DFT results

DFT (r2SCAN) run on Li2SrGeS4 (I-42m) finished: phonon cut-off frequency ν_max = 450 cm⁻¹, maximum ωLO(Γ) = 450 cm⁻¹, mean vibrational frequency = 233 cm⁻¹, Debye temperature θD from the average phonon frequency = 446 K, largest gap in the vibrational density of states (VDOS) = 71 cm⁻¹, zero-point vibrational energy = 43.3 meV atom⁻¹
DFT (r2SCAN) run on SmGaSb2 (C2221) finished: ωp = 3.3 eV, square root of the mean-square Fermi velocity = 0.77 ×10⁶ m/s, logarithmic average phonon frequency ω_log = 11 meV, λ-weighted rms phonon frequency √⟨ω²⟩ = 13 meV, λ⟨ω²⟩ = 50 meV², energy below which phonons contribute 50% of the EPC constant λ = 12 meV
HSE06 + SOC run on F6RhSc (R-3), holes (remark: The holes are so heavy that they may hop rather than move in bands, which the calculation assumes) finished: Seebeck coefficient at 600 K and a carrier concentration of 1e+18 cm⁻³ = 875 μV K⁻¹, Seebeck coefficient at 600 K and a carrier concentration of 1e+19 cm⁻³ = 677 μV K⁻¹, Seebeck coefficient at 600 K and a carrier concentration of 1e+20 cm⁻³ = 478 μV K⁻¹, Seebeck coefficient at 600 K and a carrier concentration of 1e+21 cm⁻³ = 279 μV K⁻¹
DFT (r2SCAN) run on GeOSe2Sr (P212121), 300 K finished: median free path ℓ of the phonons that carry heat = 10 nm, thermal-conductivity-weighted median phonon group velocity = 1.6 km/s, median relaxation time of heat-carrying phonons = 7.4 ps
DFT (r2SCAN) run on La2Mo2O9 (lanthanum dimolybdate) (P1) finished: max. longitudinal piezo coefficient e = 2.27 C m⁻², maximum piezoelectric coupling k² for the thickness mode = 19.5 %, maximum thickness-shear electromechanical coupling coefficient k² = 15.9 %, highest e31,f under substrate clamping = 1.17 C m⁻², maximum thin-film energy harvesting figure of merit = 6.6 GPa
r2SCAN + SOC run on Pt2TeSe3 (C2/m) (remark: The undoped crystal's own electrons and holes change the coefficient by 10 μV/K or more up to 10²⁰ per cm³ at 300 K, up to 10²⁰ at 600 K and up to 10²¹ at 900 K, and the second set's often at heavier doping and lower temperature too. Those values, of which some even have their sign reversed, hang on the gap, and on giving electrons and holes the same relaxation time. r2SCAN usually makes a gap too narrow. HSE06 gives these bands a gap of 0.30 eV) finished: thermopower of the undoped material at 300 K assuming DOS-proportional scattering = -155 μV K⁻¹, thermopower of the undoped material at 600 K assuming DOS-proportional scattering = -98 μV K⁻¹, thermopower of the undoped material at 900 K assuming DOS-proportional scattering = -75 μV K⁻¹
DFT (r2SCAN) run on Cu3Sb4Y3 (I-43d) finished: vibrational free energy F_vib at T = 50 K = 24 meV atom⁻¹, vibrational free energy F_vib at T = 100 K = 19 meV atom⁻¹, vibrational free energy F_vib at T = 200 K = -3 meV atom⁻¹, vibrational free energy F_vib at T = 298 K = -37 meV atom⁻¹, vibrational free energy F_vib at T = 600 K = -185 meV atom⁻¹, vibrational free energy F_vib at T = 1000 K = -442 meV atom⁻¹
DFT (r2SCAN) run on CuGaS2 (Pmn21) finished: mean vibrational frequency = 209 cm⁻¹, Debye temperature θD from the average phonon frequency = 401 K, largest gap in the vibrational density of states (VDOS) = 72 cm⁻¹, zero-point vibrational energy = 38.9 meV atom⁻¹, cv at 298 K = 0.456 J g⁻¹ K⁻¹; vs measured: CuGaS2 (I-42d): Debye temperature = 356 K (T to 0 K limit)
r2SCAN + SOC run on O4RhSb (I41md), holes (remark: The undoped crystal's own electrons and holes change the coefficient by 10 μV/K or more up to 10¹⁸ per cm³ at 600 K and up to 10²⁰ at 900 K, and the second set's often at heavier doping and lower temperature too. Those values, of which some even have their sign reversed, hang on the gap, and on giving electrons and holes the same relaxation time. r2SCAN usually makes a gap too narrow. HSE06 gives these bands a gap of 1.98 eV) finished: maximum power factor divided by relaxation time at 300 K = 15 ×10¹⁰ W/(m K² s), maximum power factor divided by relaxation time at 600 K = 19 ×10¹⁰ W/(m K² s), maximum power factor divided by relaxation time at 900 K = 20 ×10¹⁰ W/(m K² s)
DFT (r2SCAN) run on Nd4N2Se3 (C2/c) finished: phonon cut-off frequency ν_max = 575 cm⁻¹, mean vibrational frequency = 197 cm⁻¹, Debye temperature θD from the average phonon frequency = 377 K, largest gap in the vibrational density of states (VDOS) = 170 cm⁻¹, zero-point vibrational energy = 36.6 meV atom⁻¹, cv at 298 K = 0.241 J g⁻¹ K⁻¹
DFT (r2SCAN) run on C3Cu2S3 (P-1) finished: rms vibrational amplitude of Cu in the a direction at 298 K = 0.150 Å, rms vibrational amplitude of Cu in the b direction at 298 K = 0.166 Å, rms displacement of Cu along c at 298 K = 0.111 Å, rms vibrational amplitude of C in the a direction at 298 K = 0.121 Å, rms vibrational amplitude of C in the b direction at 298 K = 0.086 Å, rms displacement of C along c at 298 K = 0.081 Å
r2SCAN+U run on AlCoGaO4 (P4122), 300 K finished: upper cut-off frequency enclosing 50% of the integrated spectral thermal conductivity κ(ω) = 74 cm⁻¹, upper cut-off frequency enclosing 90% of the integrated spectral thermal conductivity κ(ω) = 131 cm⁻¹
HSE06 + SOC run on Mg2SeS (I-42d), electrons finished: Seebeck coefficient at 900 K and a carrier concentration of 1e+18 cm⁻³ = -456 μV K⁻¹, Seebeck coefficient at 900 K and a carrier concentration of 1e+19 cm⁻³ = -263 μV K⁻¹, Seebeck coefficient at 900 K and a carrier concentration of 1e+20 cm⁻³ = -115 μV K⁻¹
DFT (r2SCAN) run on BaN8Si6 (Imm2) finished: phonon cut-off frequency ν_max = 1191 cm⁻¹, maximum ωLO(Γ) = 1191 cm⁻¹, mean vibrational frequency = 559 cm⁻¹, Debye temperature θD from the average phonon frequency = 1072 K, largest gap in the vibrational density of states (VDOS) = 53 cm⁻¹, zero-point vibrational energy = 103.9 meV atom⁻¹
r2SCAN+rVV10 run on Ba2NiZrS5 (Cmc21), at 600 K finished: lattice thermal conductivity along the a axis within a single 100 nm grain = 1.6 W/m·K, b-axis lattice thermal conductivity of a single 100 nm grain = 0.49 W/m·K, phonon thermal conductivity in the c direction inside one 100 nm grain = 0.57 W/m·K
r2SCAN+rVV10 run on TaTe4 (tantalum tetratelluride) (P4/ncc), 600 K finished: upper cut-off frequency enclosing 50% of the integrated spectral thermal conductivity κ(ω) = 27 cm⁻¹, upper cut-off frequency enclosing 90% of the integrated spectral thermal conductivity κ(ω) = 57 cm⁻¹